Computed values

Compound & Space group & Method & Bulk modulus [GPa] \\
\hline
Sr4CeO6 & R-3c & r²SCAN & 76 \\